Simulation summary

[r2SCAN+U] Fe7Al(PO4)8 (#1): B0 = 7 GPa